Calculated properties

When hexagonal Au5Cd (#189) is calculated with DFT-PBEsol, the electron-phonon resistivity at room temperature along the direction of highest conductivity is 4.02 μΩ-cm, the resistivity anisotropy ρ_max/ρ_min is 1.19, the phonon-limited electrical resistivity at 77 K from the Ziman formula is 0.99 μΩ-cm, the phonon-limited (1/ρ)(dρ/dT) at room temperature is 0.34 % per K, the electron momentum relaxation time at room temperature (Drude model) is 16.6 fs and the DFT-PBEsol intraband plasma frequency is 8.08 eV.
We ran DFT-PBEsol on CsRh2P2 (I4/mmm) and found that its electron-phonon resistivity at room temperature along the direction of highest conductivity is 13.34 μΩ-cm, its resistivity anisotropy ρ_max/ρ_min is 8.17, its phonon-limited electrical resistivity at 77 K from the Ziman formula is 2.36 μΩ-cm, its phonon-limited (1/ρ)(dρ/dT) at room temperature is 0.39 % per K, its electron momentum relaxation time at room temperature (Drude model) is 22.1 fs and its DFT-PBEsol intraband plasma frequency is 3.42 eV.
When trigonal PtTeSe (#164) is calculated with DFT-r2SCAN, the electron-phonon resistivity at room temperature along the direction of highest conductivity is 96.64 μΩ-cm, the resistivity anisotropy ρ_max/ρ_min is 1.58, the electrical resistivity due to phonon scattering at 77 K, calculated with Ziman's formula and the r2SCAN functional is 19.86 μΩ-cm, the temperature coefficient of resistivity (TCR) due to electron-phonon scattering at room temperature, calculated with r2SCAN is 0.35 % per K, the electron transport lifetime τtr at room temperature (Drude model, r2SCAN) is 15.9 fs and the intraband plasma energy at the r2SCAN level is 1.67 eV.
We ran DFT-PBEsol on cubic ReGa4 (#229) and found that its electron-phonon resistivity at room temperature along the direction of highest conductivity is 54.88 μΩ-cm, its resistivity anisotropy ρ_max/ρ_min is 1.00, its phonon-limited electrical resistivity at 77 K from the Ziman formula is 10.65 μΩ-cm, its phonon-limited (1/ρ)(dρ/dT) at room temperature is 0.35 % per K, its electron momentum relaxation time at room temperature (Drude model) is 5.5 fs and its DFT-PBEsol intraband plasma frequency is 4.02 eV.
We ran DFT-PBEsol on orthorhombic HfZrSi2 (#38) and found that its electron-phonon resistivity at room temperature along the direction of highest conductivity is 10.72 μΩ-cm, its resistivity anisotropy ρ_max/ρ_min is 1.22, its phonon-limited electrical resistivity at 77 K from the Ziman formula is 1.37 μΩ-cm, its phonon-limited (1/ρ)(dρ/dT) at room temperature is 0.40 % per K, its electron momentum relaxation time at room temperature (Drude model) is 29.2 fs and its DFT-PBEsol intraband plasma frequency is 3.71 eV.
When tetragonal LiSn3 (#139) is calculated with DFT-r2SCAN, the electron-phonon resistivity at room temperature along the direction of highest conductivity is 31.47 μΩ-cm.
When Li2PtP (R-3m) is calculated with DFT-r2SCAN, the electron-phonon resistivity at room temperature along the direction of highest conductivity is 13.38 μΩ-cm, the resistivity anisotropy ρ_max/ρ_min is 32.39, the electrical resistivity due to phonon scattering at 77 K, calculated with Ziman's formula and the r2SCAN functional is 3.32 μΩ-cm, the temperature coefficient of resistivity (TCR) due to electron-phonon scattering at room temperature, calculated with r2SCAN is 0.37 % per K, the electron transport lifetime τtr at room temperature (Drude model, r2SCAN) is 7.2 fs and the intraband plasma energy at the r2SCAN level is 5.88 eV.
We ran DFT-PBEsol on ZrNiPt2 (I4/mmm) and found that its electron-phonon resistivity at room temperature along the direction of highest conductivity is 14.69 μΩ-cm, its resistivity anisotropy ρ_max/ρ_min is 1.01, its phonon-limited electrical resistivity at 77 K from the Ziman formula is 2.53 μΩ-cm, its phonon-limited (1/ρ)(dρ/dT) at room temperature is 0.35 % per K, its electron momentum relaxation time at room temperature (Drude model) is 19.7 fs and its DFT-PBEsol intraband plasma frequency is 4.11 eV.
When Hf2TlC MAX phase is calculated with DFT-PBEsol, the electron-phonon resistivity at room temperature along the direction of highest conductivity is 8.31 μΩ-cm, the resistivity anisotropy ρ_max/ρ_min is 5.90, the phonon-limited electrical resistivity at 77 K from the Ziman formula is 1.87 μΩ-cm, the phonon-limited (1/ρ)(dρ/dT) at room temperature is 0.38 % per K, the electron momentum relaxation time at room temperature (Drude model) is 25.6 fs and the DFT-PBEsol intraband plasma frequency is 4.08 eV.
When tetragonal HfAu (#129) is calculated with DFT-PBEsol, the electron-phonon resistivity at room temperature along the direction of highest conductivity is 13.24 μΩ-cm, the resistivity anisotropy ρ_max/ρ_min is 1.68, the phonon-limited electrical resistivity at 77 K from the Ziman formula is 2.95 μΩ-cm, the phonon-limited (1/ρ)(dρ/dT) at room temperature is 0.35 % per K, the electron momentum relaxation time at room temperature (Drude model) is 15.8 fs and the DFT-PBEsol intraband plasma frequency is 4.49 eV.
When cubic LiPdAl2 (#225) is calculated with DFT-PBEsol, the electron-phonon resistivity at room temperature along the direction of highest conductivity is 5.84 μΩ-cm, the resistivity anisotropy ρ_max/ρ_min is 1.00, the phonon-limited electrical resistivity at 77 K from the Ziman formula is 0.71 μΩ-cm, the phonon-limited (1/ρ)(dρ/dT) at room temperature is 0.39 % per K, the electron momentum relaxation time at room temperature (Drude model) is 16.5 fs and the DFT-PBEsol intraband plasma frequency is 7.13 eV.
When CeMg2Si2-type BaPd2As2 is calculated with DFT-PBEsol, the electron-phonon resistivity at room temperature along the direction of highest conductivity is 33.57 μΩ-cm, the resistivity anisotropy ρ_max/ρ_min is 1.98, the phonon-limited electrical resistivity at 77 K from the Ziman formula is 8.30 μΩ-cm, the phonon-limited (1/ρ)(dρ/dT) at room temperature is 0.35 % per K, the electron momentum relaxation time at room temperature (Drude model) is 7.1 fs and the DFT-PBEsol intraband plasma frequency is 4.15 eV.
When trigonal LiPtBi2 (#164) is calculated with DFT-r2SCAN, the electron-phonon resistivity at room temperature along the direction of highest conductivity is 13.34 μΩ-cm.
When BaPtSb (P-6m2) is calculated with DFT-PBEsol, the electron-phonon resistivity at room temperature along the direction of highest conductivity is 38.20 μΩ-cm, the resistivity anisotropy ρ_max/ρ_min is 10.10, the phonon-limited electrical resistivity at 77 K from the Ziman formula is 12.54 μΩ-cm, the phonon-limited (1/ρ)(dρ/dT) at room temperature is 0.34 % per K, the electron momentum relaxation time at room temperature (Drude model) is 5.1 fs and the DFT-PBEsol intraband plasma frequency is 4.21 eV.
When rhombohedral LaCuAl4Ge2 (#166) is calculated with DFT-PBEsol, the electron-phonon resistivity at room temperature along the direction of highest conductivity is 13.60 μΩ-cm, the resistivity anisotropy ρ_max/ρ_min is 3.04, the phonon-limited electrical resistivity at 77 K from the Ziman formula is 2.35 μΩ-cm, the phonon-limited (1/ρ)(dρ/dT) at room temperature is 0.38 % per K, the electron momentum relaxation time at room temperature (Drude model) is 22.2 fs and the DFT-PBEsol intraband plasma frequency is 3.55 eV.
We ran DFT-r2SCAN on trigonal CaLa2Si2Te2 (#164) and found that its electron-phonon resistivity at room temperature along the direction of highest conductivity is 36.38 μΩ-cm, its resistivity anisotropy ρ_max/ρ_min is 31.18, its electrical resistivity due to phonon scattering at 77 K, calculated with Ziman's formula and the r2SCAN functional is 6.56 μΩ-cm, its temperature coefficient of resistivity (TCR) due to electron-phonon scattering at room temperature, calculated with r2SCAN is 0.384 % per K, its electron transport lifetime τtr at room temperature (Drude model, r2SCAN) is 8.0 fs and its intraband plasma energy at the r2SCAN level is 3.37 eV.